Computed values

When hexagonal YPd2Al (P63/mmc) is calculated with WC (remark: doubtful: it includes the strain energy of another functional's geometry), the ΔEf is -1.0 eV per atom.
When hexagonal Nb4TiCN4 (P-6m2) is calculated with PET-OMat-S (machine-learned potential), the ΔEf is -1.1 eV per atom.
We ran HSE06 hybrid DFT on tetragonal ZrTiAg (P4/nmm) and found that its ΔEf is -0.1 eV per atom.
We ran MS1 on monoclinic Au3NbSe2STe (Cm) and found that its ΔEf is -0.4 eV per atom.
We ran PET-OMat-S+D3(BJ) (machine-learned potential) on Ti2Si5C7 (R3m) and found that its ΔEf is -0.2 eV per atom.
When monoclinic InAl2Se3 (C2/m) is calculated with r2SCAN+rVV10, the ΔEf is -0.7 eV per atom.
We ran r2SCAN meta-GGA on orthorhombic Hg3CdS2Se2 (Cmm2) and found that its ΔEf is -0.4 eV per atom.
We ran SevenNet-0+D3(BJ) (machine-learned potential) on triclinic AgGaCl3Br (P1) and found that its ΔEf is -1.0 eV per atom.
We ran GGA-PBEsol on monoclinic Rb2HfF4Cl2 (C2/m) and found that its ΔEf is -3.0 eV per atom.
When triclinic AgGaTe2 (silver gallium telluride) (P1) is calculated with optB88-vdW (remark: doubtful: it includes the strain energy of another functional's geometry), the ΔEf is -0.1 eV per atom. When AgGaTe2 (I-42d) is measured, the formation enthalpy is -140.2 kJ/mol.
When MoCu3Al2 (P4/mmm) is calculated with r2SCAN meta-GGA, the ΔEf is -0.1 eV per atom.
When orthorhombic ScAsO4 (scandium arsenate) (Cmmm) is calculated with DFT-LDA, the ΔEf is -2.4 eV per atom.
When rhombohedral GaZn2Ge (R3m) is calculated with rev-vdW-DF2, the ΔEf is 0.1 eV per atom.
We ran r2SCAN meta-GGA on rhombohedral HfTeH2 (R3m) and found that its ΔEf is -0.6 eV per atom.
We ran HSE06 hybrid DFT on tetragonal FeCu2Al4 (I4/mmm) and found that its ΔEf is -0.1 eV per atom.
We ran r2SCAN meta-GGA on triclinic Y4Al3GaO12 (P-1) and found that its ΔEf is -3.5 eV per atom.
We ran HSE06 hybrid DFT on tetragonal Ga7PSb6 (I-4m2) (remark: doubtful: it includes the strain energy of another functional's geometry) and found that its ΔEf is -0.3 eV per atom.
We ran r2SCAN meta-GGA on Rb4Li4TeSe3 (I4mm) and found that its ΔEf is -1.3 eV per atom.
We ran r2SCAN meta-GGA on monoclinic Na2In3Br5 (C2/m) and found that its ΔEf is -1.2 eV per atom.
We ran r2SCAN meta-GGA on Mg4SnSSe4 (R3m) and found that its ΔEf is -1.2 eV per atom.
When tetragonal La3MnSb (P4mm) is calculated with HSE06 hybrid DFT, the ΔEf is -0.1 eV per atom.
We ran DFT-LDA on Ni5Sn (Cmmm) (remark: doubtful: it includes the strain energy of another functional's geometry) and found that its ΔEf is -0.1 eV per atom.
When tetragonal BaSr3Cl4Br4 (I4mm) is calculated with PET-OMAD-S (machine-learned potential), the ΔEf is -2.4 eV per atom.
When monoclinic YNbO4 (yttrium niobate) (C2/m) is calculated with TPSS (remark: doubtful: it includes the strain energy of another functional's geometry), the ΔEf is -3.0 eV per atom.
We ran AM05 on tetragonal Co4Al3Ge (P4/mmm) (remark: doubtful: it includes the strain energy of another functional's geometry) and found that its ΔEf is -0.5 eV per atom.
We ran GGA-PBEsol on tetragonal PtAuAgIn (P42/mmc) and found that its ΔEf is -0.2 eV per atom.
When cubic CsLiTeO4 (F-43m) is calculated with r2SCAN+D4, the ΔEf is -1.6 eV per atom.
We ran HSE06 hybrid DFT on tetragonal KNaIn2Si2 (P4mm) and found that its ΔEf is 0.0 eV per atom.
We ran r2SCAN+rVV10 on tetragonal TiHfGe (P4/nmm) and found that its ΔEf is -0.4 eV per atom.
When rhombohedral PbSnSeTe (R-3m) is calculated with PET-OMat-S (machine-learned potential), the ΔEf is -0.4 eV per atom.
We ran PET-OMAD-S+D3(BJ) (machine-learned potential) on SrB2Te4 (Cccm) and found that its ΔEf is -0.2 eV per atom.
We ran PET-MAD-S 1.6 (machine-learned potential) on rhombohedral Li5H4F (R-3m) and found that its ΔEf is -1.0 eV per atom.